{"compound": "LiNbO3-type zinc metagermanate", "system": "+1% biaxial strain in the (10-10) plane", "method": "DFT-LDA", "CBM effective mass [m₀]": 0.23}
{"compound": "8H-SiC", "space_group": "P63mc", "system": "+1.6% biaxial strain in the (0001) plane", "method": "DFT (PBE)", "CBM effective mass [m₀]": 0.39, "measured": "unstrained SiC (phase not stated): electron mass = 0.6 m_e"}
{"compound": "Ba2 O6 Ti1 Zr1", "space_group": "Fm3̄m", "method": "LAK", "CBM effective mass [m₀]": 0.72}
{"compound": "BaPbOS", "space_group": "R3m", "system": "+1% uniaxial strain along [0001]", "method": "RPBE", "CBM effective mass [m₀]": 0.30}
{"compound": "paraelectric hexagonal YGaO₃", "method": "DFT (PBEsol)", "CBM effective mass [m₀]": 0.35}
{"compound": "Ga1 Sb2 Y1", "space_group": "P3m1", "method": "DFT-LDA", "CBM effective mass [m₀]": 0.05}
{"compound": "KAs4O6I", "space_group": "P6/mmm", "method": "SCAN", "CBM effective mass [m₀]": 0.37}
{"compound": "TiSiO₄ (titanium orthosilicate)", "space_group": "P2", "system": "+3.6% biaxial strain in the (001) plane", "method": "DFT (PBE)", "remark": "doubtful", "CBM effective mass [m₀]": 7.52}
{"compound": "Al2 Nb1 O8 Ta1", "space_group": "Cm", "system": "-1.5% biaxial strain in the (001) plane", "method": "DFT (PBE)", "CBM effective mass [m₀]": 1.47}
{"compound": "elpasolite CLYC", "system": "+2% uniaxial strain along [110]", "method": "optB88-vdW", "CBM effective mass [m₀]": 1.49}
{"compound": "Li1 N2 O7 Sc1", "space_group": "C2", "method": "DFT (PBE)", "CBM effective mass [m₀]": 1.28}
{"compound": "As2 Cl8 S2 Zn3", "space_group": "C2/m", "method": "PBE+D3(BJ)", "CBM effective mass [m₀]": 1.50}
{"compound": "In5PS4Cl2", "space_group": "Amm2", "method": "revPBE", "remark": "doubtful", "CBM effective mass [m₀]": 0.40}
{"compound": "B7 In1 N8", "space_group": "Cmm2", "system": "at 8 GPa", "method": "DFT-LDA", "CBM effective mass [m₀]": 0.72}
{"compound": "N8 Si1 Ti5", "space_group": "F4̄3m", "system": "-1% biaxial strain in the (001) plane", "method": "r2SCAN meta-GGA", "CBM effective mass [m₀]": 0.31}
{"compound": "Ca2 O6 Ti1 Zr1", "space_group": "P4/mmm", "system": "on the lattice of Pb2ZrTiO6", "method": "DFT (PBEsol)", "CBM effective mass [m₀]": 0.61}
{"compound": "Ba3 Hf1 O9 Ti2", "space_group": "Amm2", "system": "+2% uniaxial strain along [001], other dimensions held", "method": "DFT (PBE)", "CBM effective mass [m₀]": 0.94}
{"compound": "alpha-quartz silica", "system": "-0.75% biaxial strain in the (0001) plane", "method": "r2SCAN meta-GGA", "CBM effective mass [m₀]": 0.49, "measured": "SiO2 (amorphous): electron mass = 0.5 m_e (film, tunnelling effective mass, thermally grown thin oxide, Fowler-Nordheim tunnelling)"}
{"compound": "In1 P1 S3", "space_group": "C2/m", "system": "on the lattice of AgPS3", "method": "mBJ", "remark": "doubtful", "CBM effective mass [m₀]": 1.65}
{"compound": "GaTe", "system": "sheet, +3% uniaxial strain in its plane, at right angles to a shortest lattice vector", "method": "r2SCAN meta-GGA", "CBM effective mass [m₀]": 0.27}
{"compound": "clinoenstatite (MgSiO3)", "space_group": "P21/c", "method": "r2SCAN meta-GGA", "CBM effective mass [m₀]": 0.44}
{"compound": "Bi1 Hf2 K1 O6", "space_group": "P4/mmm", "method": "r2SCAN meta-GGA", "CBM effective mass [m₀]": 0.47}
{"compound": "Hf1 O6 Pb2 Ti1", "space_group": "P4/mmm", "system": "at 6 GPa", "method": "optB86b-vdW", "remark": "doubtful", "CBM effective mass [m₀]": 0.74}
{"compound": "Ba1 O6 Sr1 Zr2", "space_group": "Cmcm", "system": "+1.6% biaxial strain in the (001) plane", "method": "mBJ", "CBM effective mass [m₀]": 0.71}